{"formula": "h-BN", "sg": "P63/mmc", "case": "Ba on B's site", "xc": "r2SCAN+rVV10", "r_min(Ba–N), charge state q = 0 [Å]": 2.56, "barium displacement from the lattice site in the 0 charge state [Å]": 1.44, "r_min(Ba–N), charge state q = -1 [Å]": 2.39, "barium displacement from the lattice site in the -1 charge state [Å]": 1.17}
{"formula": "monoclinic ordered Sc0.125Al0.875N", "sg": "Cm", "case": "Ba_Sc center, atomically ordered alloy", "xc": "HSE06", "r_min(Ba–N), charge state q = +2 [Å]": 2.34, "barium displacement from the lattice site in the +2 charge state [Å]": 0.04, "r_min(Ba–N), charge state q = +1 [Å]": 2.34, "barium displacement from the lattice site in the +1 charge state [Å]": 0.21, "r_min(Ba–N), charge state q = 0 [Å]": 2.34, "barium displacement from the lattice site in the 0 charge state [Å]": 0.24}